BaCu2Al3 (space group Cmcm), Zn substituting for Cu, 1 in 8 by DFT-PBEsol -> mean density of states in a window of roughly ±0.4 eV centred on E_F 0.277 states/eV per atom
NbRu3Si2 (space group P4/mmm), W on the Nb site (WNb), sublattice concentration 1/4 by hybrid DFT (HSE06) -> mean density of states in a window of roughly ±0.4 eV centred on E_F 0.363 states/eV per atom
Ti7GaN2 (space group Fm-3m), P substituting for N, 1 in 8 by DFT (LDA) (remark: doubtful: the average over energy may be far from the value at the Fermi level itself, and can even change the other way) -> mean density of states in a window of roughly ±0.4 eV centred on E_F 0.926 states/eV per atom
Sn5Ge7 (space group P3), In on the Sn site (InSn) (next to 1 Ge and 3 Sn), sublattice concentration 1/15 by DFT (LDA) -> mean density of states in a window of roughly ±0.4 eV centred on E_F 0.138 states/eV per atom
Ba2CaBiO6 (space group R-3) by AM05 -> mean density of states in a window of roughly ±0.4 eV centred on E_F 0.814 states/eV per atom
Mg2AgGeTe4 (space group I-42m), Ga substituting for Ge, 1 in 5 by MVS -> mean density of states in a window of roughly ±0.4 eV centred on E_F 0.251 states/eV per atom
AuAsTe (space group P-1) by hybrid DFT (HSE06) -> mean density of states in a window of roughly ±0.4 eV centred on E_F 0.292 states/eV per atom
LaYGa2 (space group P4/mmm) by r²SCAN+SOC -> mean density of states in a window of roughly ±0.4 eV centred on E_F 0.503 states/eV per atom
Ag2Al (space group Cm), neutral vacancy on the Al sublattice (VAl) (site 1 of 2), cell size N_atoms = 36 by TM -> mean density of states in a window of roughly ±0.4 eV centred on E_F 0.294 states/eV per atom
Sr2Au3Bi (space group Fmmm) by optB88-vdW -> mean density of states in a window of roughly ±0.4 eV centred on E_F 0.315 states/eV per atom
Y6Co2Zn (space group Immm) by hybrid DFT (HSE06) -> mean density of states in a window of roughly ±0.4 eV centred on E_F 0.755 states/eV per atom
Sn3Ge2Si7 (space group Cm), C on the Ge site (CGe) (next to 4 Si), sublattice concentration 1/6 by hybrid DFT (HSE06) (remark: doubtful: the average over energy may be far from the value at the Fermi level itself, and can even change the other way) -> mean density of states in a window of roughly ±0.4 eV centred on E_F 0.069 states/eV per atom
ordered Hf0.5Zr0.5Ge (space group R-3m), neutral Zr-on-Hf antisite defect (ZrHf), cell size N_atoms = 28 by rev-vdW-DF2 -> mean density of states in a window of roughly ±0.4 eV centred on E_F 0.269 states/eV per atom
Ta3NbW8 (space group P3m1), neutral Nb-on-Ta antisite (next to 8 W), 36-atom cell by hybrid DFT (HSE06) -> mean density of states in a window of roughly ±0.4 eV centred on E_F 0.429 states/eV per atom
TiNbCN (space group C2/m), W substituting for Ti (next to 5 C and 1 N), 1 in 12 by hybrid DFT (HSE06) -> mean density of states in a window of roughly ±0.4 eV centred on E_F 0.307 states/eV per atom
Mn3Fe4 (space group R3m) by DFT (r2SCAN) (remark: not the ground state; doubtful: the cells may be in different spin or electronic states, so their differences needn't come from the stated change) -> mean density of states in a window of roughly ±0.4 eV centred on E_F 0.892 states/eV per atom, DOS spin polarization near E_F -51.38 %, maximum local spin moment 3.540 μB